We ran r²SCAN + spin-orbit coupling on Zr3NiO [Cmcm] (r2SCAN structure, axes a < c < b) and found that its specific Sharvin conductance, (111) plane is 0.539 ×10¹⁵ S/m².
When the elementary step Ru(C₂H₅)F₄* + H* → RuF₄* + C₂H₆* on Ru(0001) is calculated with harmonic transition-state theory on r²SCAN+rVV10//rev-vdW-DF2 (remark: the same calculation in rev-vdW-DF2 missed its lab check on barriers; only an estimate, as no saddle converged), the log10 of the forward reaction rate per site in s⁻¹ at unit coverages and 200 °C is 0.7, the log10 of the forward reaction rate per site in s⁻¹ at unit coverages and 300 °C is 2.9, the log10 of the forward reaction rate per site in s⁻¹ at unit coverages and 400 °C is 4.5 and the log10(k_rev/s⁻¹) at 300 °C, per site at unit coverages is 4.2.
We ran r²SCAN+rVV10 on H on Se's site in free-standing monolayer 1T-ZrSe2 (remark: depends on the cell's size; a lower bound, as the guest's own compounds aren't counted; not checked against measurements) and found that its formation energy of the neutral defect under Zr-rich conditions, with μ_H referenced to H₂ gas is -0.06 eV and its formation energy of the neutral defect under Se-rich conditions, with μ_H referenced to H₂ gas is 2.18 eV.
When gaseous MoCl5(SMe) (name: pentachloro(methanethiolato)molybdenum) is calculated with ωB97M-V without VV10//ωB97X-D3(BJ) (remark: not checked against measurements; spin-contaminated), the mean static electronic polarisability is 24.1 Å³.